First-principles data

Calculations on the O interstitial near the Al2O3/4H-SiC(0001) interface (5.0 Å into the 4H-SiC from interface 2, the C face, (000-1), of 4H-SiC against Al2O3, bonded to 1 C + 2 Si at charge +2, bonded to 3 Si at charge -2) with HISS (remark: one site in one model; the same calculation in HSE06 missed its lab check) yield a position of the +1/0 charge transition level relative to the valence-band maximum of 4H-SiC of 0.52 eV.
Calculations on P substituting for C close to the interface of SiO2 with the polar 4H-SiC surfaces (3.8 Å into the 4H-SiC from interface 1, the Si face, (0001), of 4H-SiC against SiO2) with HSE (remark: one site in one model; one charge is only metastable; this method missed its lab check) yield a position of the +1/0 charge transition level relative to the valence-band maximum of 4H-SiC of 3.14 eV and a position of the 0/-1 charge transition level relative to the valence-band maximum of 4H-SiC of 3.37 eV.